Simulation summary

formula & symmetry & system & theory & net magnetic moment [μB per atom] \\
\hline
FeGeSi & Ima2 & spins ferromagnetic & GGA-PBE & 0.33 \\